TlAsO2 (No. 57) by r²SCAN+rVV10 -> ΔE_f -1.10 eV per atom